Computed values

According to LAK, AgInSeS (Pm) (remark: doubtful: it includes the strain energy of another functional's geometry) has a formation energy referenced to the Pmn21 phases of AgInS2 and AgInSe2 of 4.697 meV per atom.